DFT results

r2SCAN run on Nb4N3 in No. 139, Ag solute, Δμ_i ≤ 0 and vacancy E_f ≥ 0 as the only bounds on the rich limits, no limits from other compounds (remark: this method missed its lab check) finished: Nb-rich equilibrium activation enthalpy of diffusion via V_Nb, with its most stable site as the zero of energy = 4.96 eV, N-rich equilibrium activation enthalpy of diffusion via V_Nb, with its most stable site as the zero of energy = 3.33 eV